Task: estimate the GFN1-xTB (tight binding) result for trigonal C$_{5}$Si$_{4}$Sn (P3m1) (-3% strain along [1$\bar{1}$00], no Poisson relaxation) (remark: doubtful).
Answer: average electron effective mass 0.68 mₑ

Task: estimate the r2SCAN+D3(BJ) result for In4SeS3 (P-3m1).
Answer: average electron effective mass 0.17 mₑ

Q: What does optB88-vdW give for orthorhombic GeO$_{2}$Sn (Cmc2$_{1}$) (3 GPa)?
A: The average electron effective mass is 0.33 mₑ.

Task: estimate the r2SCAN+D3(BJ) result for tetragonal zinc tin oxide (ZnSn$_{3}$O$_{4}$) (P4mm).
Answer: average electron effective mass 0.50 mₑ